HfRu(110) (Pm-3m) on Sc2Se3(001) (Fddd)
functional: r2SCAN+rVV10
remark: this method failed a lab check: work of separation
work of separation W_sep: 1.83 J m⁻²

Cd(0001) on Ti2N(101) (anti-rutile structure)
functional: r2SCAN+rVV10
work of separation W_sep: 2.15 J m⁻²
work of adhesion W_ad (at most 2γ_metal): 0.92 J m⁻²
Young's contact angle: 0 degrees
interlayer distance at the interface: 1.95 Å